Calculated properties

r2SCAN molecular dynamics run on clean (110) surface of molybdenum, one impact of a neutral 5 eV H atom, incident along the normal, on a line that passes 0.87 Å from Mo at the top and 0.84 Å from Mo 2.1 Å below the top, slab at 0 K (remark: one trajectory, not a mean; leaves out the loss to the electrons, which may be larger) finished: greatest depth of the H (below the host's highest atom, negative above it) = -0.25 Å, closest approach of the projectile to any Mo atom = 1.22 Å